Calculated properties

CdPbSSe (#160), on the lattice of MgPbSSe by DFT-PBEsol -> lowest optical phonon at the zone centre (negative if imaginary) 72.41 cm⁻¹
Cs2TiClBr5 (#107) by DFT-PBEsol -> formation energy -1.73 eV/atom
InF3 (R-3c), +1.5% biaxial strain in the (0001) plane by DFT-PBEsol -> density 4.656 g/cm³, mean distance to the nearest neighbour 2.084 Å, shortest distance from In to its first shell of neighbours 2.084 Å, longest distance from In to its first shell of neighbours 2.084 Å, strain normal to the (0001) plane -0.973 %; vs measured: unstrained InF3 (hexagonal, R-3c): density 4.39 g/cm³ (298 K)
vanadium phosphide (#109) by optB86b-vdW -> shear modulus (Hill average) 115.4 GPa, Young's modulus (Hill average) 286.1 GPa, elastic constant C11 316.9 GPa, elastic constant C12 162.1 GPa, elastic constant C13 112.6 GPa, elastic constant C33 260.8 GPa
PdCuBiSeS (Cmc21) by SevenNet-0 (machine-learned potential) -> shear modulus (Hill average) 7.73 GPa, Young's modulus (Hill average) 22.29 GPa, Poisson's ratio (Hill average) 0.442, longitudinal speed of sound in a polycrystal 3.127 km/s, transverse speed of sound in a polycrystal 1.010 km/s, elastic Debye temperature 123.1 K
C2H6Zn (#14), at 2 GPa by MACE-MPA-0+D3(BJ) (machine-learned potential) (remark: doubtful: it relaxed to a cell whose proportions differ from the given one's by over 8%; without LO-TO splitting) -> highest zone-center phonon frequency 3034 cm-1
VPt3Se4Te4 (P3m1), spins ferromagnetic by HSE06+D3(BJ) (remark: doubtful: it includes the strain energy of another functional's geometry) -> formation energy -0.45 eV/atom
CdHg3S4 (P-43m), on the lattice of MgHg3S4 by DFT (r2SCAN) (remark: doubtful: the gap is so narrow that the bands may be inverted) -> hole mass (harmonic mean over directions) 0.093 m_e
Pb2Sc2O5 (#123) by DFT-PBEsol -> volume 14.5 Å³/atom
Ta2AuAl (#139) by DFT-PBEsol -> lowest optical phonon at the zone centre (negative if imaginary) 98.91 cm⁻¹
Mg4Zn3O7 (R-3m), at 4 GPa by MACE-MPA-0 (machine-learned potential) -> volume 9.7 Å³/atom
InBiNb2O8 (#82) by CHGNet 0.3.0+D3(BJ) (machine-learned potential) -> bulk modulus 137 GPa
Zr3Ni4Ge2Si2 (#71) by PET-OMat-S (machine-learned potential) -> shear modulus (Hill average) 91.08 GPa, Young's modulus (Hill average) 228.3 GPa, Poisson's ratio (Hill average) 0.253, longitudinal speed of sound in a polycrystal 6.161 km/s, transverse speed of sound in a polycrystal 3.541 km/s, elastic Debye temperature 477.4 K
ordered NiWSi1.5Ge0.5 (#99) by optB88-vdW -> density of states within about 0.2 eV of the Fermi level 0.754 states/eV per atom
PtSSe (#156), -0.5% uniaxial strain along [11-20] by rev-vdW-DF2 -> volume 19.3 Å³/atom
Pd3IrGe4 (C2/m) by hybrid DFT (HSE06) -> formation energy -0.42 eV/atom
Pb3SeSI2 (#8) by DFT (r2SCAN) -> formation energy -0.77 eV/atom
CuSi (#216) by DFT (LDA) -> volume 17.8 Å³/atom
CaCo2As2 (#139), on the lattice of YCo2As2 by hybrid DFT (HSE06) -> net magnetic moment 0.35 μB/atom
SiP2O7 (P63/m), -1% biaxial strain in the (0001) plane by revTPSS -> mean electron effective mass 0.53 m_e
SnInO4 (#119), -1.2% biaxial strain in the (110) plane by DFT (r2SCAN) -> strain normal to the (110) plane 1.628 %
W3Mo3Pt2 (P-4m2), +2.4% biaxial strain in the (001) plane by EAM (force field) -> energy relative to the unstrained cell 4.132 meV/atom, mean in-plane stress, positive in tension 1.325 GPa
ordered Ba3Mo0.5W0.5O6 (#148), -2% biaxial strain in the (10-10) plane by hybrid DFT (HSE06) (remark: doubtful: two programs disagree under PBEsol) -> energy relative to the unstrained cell 6.128 meV/atom
Li7VO6 (#146) by DFT (r2SCAN) (remark: doubtful) -> mean electron effective mass 2.34 m_e